compound	space group	functional	remark	ΔEf [eV/atom]
Rh3La2Ge	R-3m	optB88-vdW	doubtful: it includes the strain energy of another functional's geometry	-0.84